First-principles data

Crystal, Symmetry, System, Theory, Remark, Energy of cleavage [J/m2]
Ti2Sn2MoSe10, C2, "sheet, 2-layer", r2SCAN+rVV10, "doubtful: the cells may differ in a second way, such as a distortion that only some of them made, so their differences needn't come from the stated change", 0.28
In2Te3, R-3m, "sheet, 2-layer", PBE+D3(BJ), -, 0.53
CrPI, R3m, "sheet, 2-layer", rev-vdW-DF2, -, 0.44
orthorhombic GeSe, -, "sheet, 1-layer", rev-vdW-DF2, -, 0.48